crystal & system & method & remark & result \\
\hline
amorphous In-Ga oxide (In:Ga = 1:1) & O atom (neighbours In at 2.07 Å (which has 6 O), In at 2.08 Å (6 O), In at 2.11 Å (6 O)), defect-free, quenched sample 7, 1 eV broadening, energy scale calibrated to ZnO's measured peak & r2SCAN with a full core hole & not checked against measurements; a learned potential made the glass & peak cross-section of the O K-edge absorption (1st of 3 peaks) 0.76 Mb; peak cross-section of the O K-edge absorption (2nd of 3 peaks) 0.92 Mb; peak cross-section of the O K-edge absorption (3rd of 3 peaks) 0.42 Mb \\
non-crystalline In-Ga oxide of metal composition In:Ga = 1:2 & O atom (neighbours Ga at 1.81 Å (which has 4 O), Ga at 1.83 Å (4 O), In at 2.21 Å (5 O)), quenched structure 3, no defects, broadening of 1 eV, energy axis shifted so the ZnO peak matches experiment & r2SCAN with a full core hole & not checked against measurements; a learned potential made the glass & peak cross-section of the O K-edge absorption (the only peak) 1.27 Mb \\
amorphous mixed oxide of indium, gallium and zinc in the atomic proportions 1:4:1 & O atom (neighbours Ga at 1.91 Å (which has 5 O), Zn at 1.92 Å (4 O), In at 2.44 Å (6 O)), quenched structure 3, no defects, broadening of 1 eV, energy axis shifted so the ZnO peak matches experiment & r2SCAN with half a core hole & not checked against measurements; a learned potential made the glass & peak cross-section of the O K-edge absorption (1st of 4 peaks) 1.33 Mb; peak cross-section of the O K-edge absorption (2nd of 4 peaks) 0.82 Mb; peak cross-section of the O K-edge absorption (3rd of 4 peaks) 0.72 Mb; peak cross-section of the O K-edge absorption (4th of 4 peaks) 0.56 Mb \\
amorphous mixed oxide of indium, gallium and zinc in the atomic proportions 2:1:3 & O atom (neighbours Zn at 1.93 Å (which has 3 O), Zn at 1.99 Å (4 O), Zn at 2.03 Å (4 O), Zn at 2.04 Å (4 O)), quenched structure 7, no defects, broadening of 1 eV, energy axis shifted so the ZnO peak matches experiment & r2SCAN with half a core hole & not checked against measurements; a learned potential made the glass & peak cross-section of the O K-edge absorption (1st of 2 peaks) 1.30 Mb; peak cross-section of the O K-edge absorption (2nd of 2 peaks) 1.07 Mb \\
amorphous mixed oxide of indium, gallium and zinc in the atomic proportions 1:1:2 & O atom (neighbours Ga at 1.86 Å (which has 4 O), Zn at 1.94 Å (4 O), Zn at 2.01 Å (4 O), In at 2.32 Å (6 O)), quenched structure 7, no defects, broadening of 1 eV, energy axis shifted so the ZnO peak matches experiment & LAK with a full core hole on r2SCAN geometries & not checked against measurements; a learned potential made the glass & peak cross-section of the O K-edge absorption (1st of 2 peaks) 1.15 Mb; peak cross-section of the O K-edge absorption (2nd of 2 peaks) 1.12 Mb \\
amorphous mixed oxide of indium, gallium and zinc in the atomic proportions 10:1:1 & O atom (neighbours Ga at 1.99 Å (which has 5 O), In at 2.10 Å (5 O), In at 2.16 Å (5 O), In at 2.48 Å (6 O)), quenched structure 6, no defects, broadening of 1 eV, energy axis shifted so the ZnO peak matches experiment & LAK with a full core hole on r2SCAN geometries & not checked against measurements; a learned potential made the glass & peak cross-section of the O K-edge absorption (1st of 2 peaks) 1.13 Mb; peak cross-section of the O K-edge absorption (2nd of 2 peaks) 0.39 Mb \\
non-crystalline Ga-Zn oxide of metal composition Ga:Zn = 2:1 & O atom (neighbours Ga at 1.83 Å (which has 4 O), Ga at 1.93 Å (4 O), Ga at 2.11 Å (5 O); 1.51 Å from the defect) at an O vacancy (charge +2; the missing O was bonded to 3 Ga; nearest metals Ga at 1.9 Å, Ga at 1.9 Å, Ga at 2.1 Å, Ga at 3.2 Å and Zn at 3.5 Å), 1 eV line broadening, absolute energy scale set by the measured peak of ZnO & LAK with a full core hole on r2SCAN geometries & not checked against measurements; a learned potential made the glass; includes a lasting rearrangement of the glass & peak cross-section of the O K-edge absorption (1st of 2 peaks) 1.58 Mb; peak cross-section of the O K-edge absorption (2nd of 2 peaks) 0.66 Mb \\
amorphous In-Ga-Zn oxide (In:Ga:Zn = 3:2:1) & O atom (of a hydroxyl; neighbours Ga at 1.90 Å (which has 4 O), In at 2.21 Å (6 O); H at 0.976 Å; 0.98 Å from the defect) at interstitial H (charge +1; as a hydroxyl; nearest metals Ga at 2.4 Å, Ga at 2.7 Å, In at 2.8 Å, Ga at 3.1 Å and Ga at 3.4 Å), 1 eV broadening, energy scale calibrated to ZnO's measured peak & r2SCAN with a full core hole & not checked against measurements; a learned potential made the glass & peak cross-section of the O K-edge absorption (1st of 2 peaks) 1.50 Mb; peak cross-section of the O K-edge absorption (2nd of 2 peaks) 1.17 Mb \\
non-crystalline In-Zn oxide of metal composition In:Zn = 1:5 & O atom (neighbours Zn at 1.94 Å (which has 4 O), Zn at 1.95 Å (4 O), Zn at 1.97 Å (3 O), Zn at 2.01 Å (3 O); 2.65 Å from the defect) at an O vacancy (charge 0; the missing O was bonded to 4 Zn; nearest metals Zn at 1.5 Å, Zn at 1.8 Å, Zn at 2.0 Å, Zn at 2.4 Å and Zn at 3.2 Å), 1 eV line broadening, absolute energy scale set by the measured peak of ZnO & LAK with a full core hole on r2SCAN geometries & not checked against measurements; a learned potential made the glass & peak cross-section of the O K-edge absorption (the only peak) 1.08 Mb \\
amorphous Ga-Zn oxide (Ga:Zn = 5:1) & O atom (neighbours Ga at 1.84 Å (which has 4 O), Ga at 1.86 Å (4 O), Zn at 1.99 Å (4 O)), defect-free, quenched sample 4, 1 eV broadening, energy scale calibrated to ZnO's measured peak & r2SCAN with a full core hole & not checked against measurements; a learned potential made the glass & peak cross-section of the O K-edge absorption (1st of 3 peaks) 1.39 Mb; peak cross-section of the O K-edge absorption (2nd of 3 peaks) 0.46 Mb; peak cross-section of the O K-edge absorption (3rd of 3 peaks) 0.43 Mb \\
amorphous InGaZnO$_4$ with a low mass density of 4.75 g cm⁻³ & O atom (neighbours Ga at 1.90 Å (which has 5 O), Zn at 1.92 Å (4 O), In at 2.12 Å (5 O)), quenched structure 5, no defects, broadening of 1 eV, energy axis shifted so the ZnO peak matches experiment & r2SCAN with a full core hole & not checked against measurements; a learned potential made the glass & peak cross-section of the O K-edge absorption (1st of 3 peaks) 1.13 Mb; peak cross-section of the O K-edge absorption (2nd of 3 peaks) 0.81 Mb; peak cross-section of the O K-edge absorption (3rd of 3 peaks) 0.45 Mb \\
non-crystalline In-Ga oxide of metal composition In:Ga = 1:5 & O atom (neighbours Ga at 1.84 Å (which has 4 O), Ga at 1.90 Å (5 O), In at 2.13 Å (5 O)), quenched structure 5, no defects, broadening of 1 eV, energy axis shifted so the ZnO peak matches experiment & LAK with a full core hole on r2SCAN geometries & not checked against measurements; a learned potential made the glass & peak cross-section of the O K-edge absorption (1st of 2 peaks) 1.13 Mb; peak cross-section of the O K-edge absorption (2nd of 2 peaks) 1.07 Mb \\